DFT results

D022 VPt3 (I4/mmm) / r²SCAN / interband ε2 (3 eV): 23 / interband ε2 (5 eV): 6.3
gold germanide AuGe (Fddd, orthorhombic) / r²SCAN / interband ε2 (0.5 eV): 124 / interband ε2 (0.75 eV): 67 / interband ε2 (1 eV): 45 / interband ε2 (1.25 eV): 34 / interband ε2 (1.5 eV): 28 / interband ε2 (2 eV): 21
EuYTl2 (P4/mmm) / r²SCAN / interband ε2 (3 eV): 8.7 / interband ε2 (5 eV): 7.3
Mg₅Rh₄Au intermetallic (P4/mmm, tetragonal) / r²SCAN / interband ε2 (3 eV): 7.7 / interband ε2 (5 eV): 4.8